Simulation summary

O4SnZr in I-4m2 by SevenNet-l3i5 (machine-learned potential) → volume 14.6 Å³/atom
β-CSi, +1.5% shear, axes [110] and [001] by DD-RSH-CAM → theoretical band gap 2.37 eV [lab value: unstrained CSi (3C, F-43m): band gap = 2.2 eV (bulk)]
CsZn2BO3Cl2 in R32 by DFT-PBEsol → static dielectric constant 5.1
CuGaSiSe4 in I-4 by DFT-PBEsol (remark: without LO-TO splitting) → highest zone-center phonon 407 cm-1
Cd3Se2Te3Zn2 in Imm2, -2% biaxial strain parallel to (010) by DFT-r2SCAN (remark: without LO-TO splitting) → highest zone-center phonon 199 cm-1
Li2O4PTl in I-42m, [100] axis strained by -1.5%, remaining dimensions unchanged by DFT-HSE06 (remark: without LO-TO splitting) → highest zone-center phonon 1007 cm-1
Cd4Se5Sn in I4/mmm, +1% axial strain in the [110] direction by DFT-r2SCAN → volume 23.9 Å³/atom
AlCoCuRu in I4/mmm by optB86b-vdW → density of states within about 0.4 eV of the Fermi level 0.980 states/eV per atom, spin polarisation near the Fermi level -27.63 %, largest spin moment on one atom 1.246 μB
vacancy-ordered double perovskite Br6PdRb2 by DFT-PBEsol (remark: without LO-TO splitting) → highest zone-center phonon 260 cm-1
Mo5Nb3 in Cmmm by DFT-r2SCAN → resistivity at 300 K 4.7 μΩ cm
AsAu3Se4 in P-43m by DFT-PBEsol → bulk modulus 71 GPa
C2LiLuO6 in R-3, +1.6% axial strain in the [0001] direction by DFT-r2SCAN → lowest optical phonon at the zone centre (negative if imaginary) 95.06 cm⁻¹, mean electronic relative permittivity 2.863, long-wavelength refractive index (mean over directions) 1.692, birefringence (extraordinary less ordinary index) -0.211
Al3As2InN2 in Cm, in the GaAl3N2As2 lattice by rVV10 → density of states within about 0.2 eV of the Fermi level 0.075 states/eV per atom
Au5Sn in R32 by r²SCAN-L → formation energy -0.01 eV/atom [lab value: formation enthalpy = -34.8 kJ/mol (ζ′, hcp)]
Sr4PoS3 in Pm-3m by DFT-r2SCAN → formation energy -2.18 eV/atom
hexagonal FeGe, +3% biaxial strain parallel to (10-10) by HISS → magnetic moment 1.36 μB/atom [lab value: unstrained FeGe (B20, P213): saturation moment per atom = 0.5 μB (bulk, field-saturated helimagnet)]